First-principles data

## PtBaLi2 (space group Pmmn)
DFT (r2SCAN) results
shear elastic modulus: 15 GPa
Young's modulus: 40 GPa

## delafossite copper gallium oxide (space group R-3m)
Boltzmann equation in r²SCAN+U results
κC/(κP + κC) at T = 300 K (r2SCAN+U phonon BTE): 1.00 %
average frequency-normalised phonon broadening at 300 K from r2SCAN+U Boltzmann transport calculations: 1.90 %

## TlSc3B (space group Pm-3m)
the Boltzmann equation for a metal (r²SCAN, scaled by Ziman's formula, with PBEsol's spin-orbit correction) results
electron-phonon resistivity at 77 K in the Ziman approximation: 14.70 μΩ cm

## Sc4GeTe3 (space group Cmmm)
DFT-PBEsol results
enthalpy of formation: -1.16 eV/atom

## Co2Mg3La4 (space group P2/m)
DFT (r2SCAN) results
bulk elastic modulus: 36 GPa

## AlCuTa (space group Amm2)
r²SCAN, with independent particles results
extinction coefficient k of the film at 365 nm: 2.29
n (film, λ = 365 nm): 2.45

## ordered Mg0.25Zn0.75Te (space group I-42m)
DFT (r2SCAN) results
band gap temperature coefficient near 300 K at fixed lattice (r2SCAN phonons): -0.405 meV/K

## cerussite (lead carbonate) (space group Pnma)
r²SCAN's bands fitted to HSE06's (with spin-orbit coupling) results
band-gap energy of the bands employed, from HSE06 with spin-orbit coupling (SOC): 4.49 eV

## Ga2Ir3Ac (space group P6/mmm)
DFT (r2SCAN) results
mean imaginary relative permittivity ε″ due to interband transitions in the 800–2500 nm range: 35.2
average 700–1350 nm optical absorption per particle volume for a small spherical nanoparticle in water: 4.2 μm² per μm³
average 400–700 nm optical absorption per particle volume for a small spherical nanoparticle in water: 20.7 μm² per μm³

## Li3H2 (space group R-3m)
r²SCAN+rVV10 results
enthalpy of formation: -0.34 eV/atom

## YGd3O6 (space group R-3)
DFT (r2SCAN) results
magnetic moment: 0.00 Bohr magnetons per atom

## maslovite (PtBiTe)
phonons alone in r²SCAN, at 300 K results
electron mean free path λ at 300 K (r2SCAN): 6.5 nm